DFT results

| formula | space group | system | theory | remark | result |
|---|---|---|---|---|---|
| reaction SiH4* + Cl* → SiH3* + HCl* on Si-terminated C54-TiSi2(111) precovered with 7.3 Cl per nm² | - | lateral cell area: 1.36 nm² | harmonic transition-state theory on RPBE//rev-vdW-DF2 | the surface itself rearranges; the layer rearranges into a lower form than its reference; an adsorbed state may be short-lived; the layer has a lower arrangement that the search missed; the layer rearranges into a higher form than its reference, and a lower one may exist; may include a further rebuilding of the surface; a lower path may have been missed | log10 k_fwd (s⁻¹ per site, unit coverages) at 200 °C -8.4; log10 k_fwd (s⁻¹ per site, unit coverages) at 300 °C -5.1; log10 k_fwd (s⁻¹ per site, unit coverages) at 400 °C -2.8; log10 of the reverse rate coefficient in s⁻¹ per surface site at 300 °C, for unit coverages of the reacting species -4.1 |
| Pd2Si | #189 | isolated 0.65 nm thick (11-20) slab, asymmetric slab of 10 atomic layers, Pd-terminated top surface cut 0.44 Å above the next Pd plane, T = 300 K, transport along [0001] | r²SCAN | not checked against measurements | width-normalized ballistic conductance 4.57 G₀/nm; specific ballistic conductance Gb/A 0.546 ×10¹⁵ S/m²; ballistic conductance per unit area normalised by its bulk value 1.16; ratio of electrical conductivity to that of the bulk for a common constant relaxation time 0.881 |
| (2×1) Si(100) with one hydrogen atom chemisorbed on each atom of the surface dimers | - | etch step (*Si)2(*SiH)SiCl + HF(g) → (*Si)2SiClF + *SiH2 (HF breaking the Si-Si dimer bond), 1.18 nm² slab model | transition-state theory on r²SCAN+rVV10 | this method missed its lab check on barriers | log₁₀ of the barrier-crossing rate (s⁻¹ per free site) from the gas phase at 25 °C and 1 Torr -17.8; log₁₀ of the barrier-crossing rate (s⁻¹ per free site) from the gas phase at 250 °C and 1 Torr -8.8; log₁₀ of the barrier-crossing rate (s⁻¹ per free site) from the gas phase at 600 °C and 1 Torr -3.9; log10 of the rate constant in s⁻¹ for passage from the adsorbed state through the TS at 25 °C -13.8; log10 of the rate constant in s⁻¹ for passage from the adsorbed state through the TS at 250 °C -2.5; log10 of the rate constant in s⁻¹ for passage from the adsorbed state through the TS at 600 °C 3.5 |
| a 2-atom Mo cluster on bare θ-TaN(0001), ending in Ta | - | lowest form found, unreacted with the surface | GGA-PBEsol | the same calculation in r2SCAN+rVV10 missed its lab check | −E_form per atom of the adsorbed cluster, relative to isolated adatoms (positive = stable) 0.44 eV; binding energy of one atom to the rest of the adsorbed cluster, relative to an isolated adatom (positive if bound) 0.89 eV; per-atom energy with the bulk metal as zero 0.78 eV; energy released per atom on forming the adsorbed cluster from free gas-phase atoms (positive if exothermic) 6.34 eV |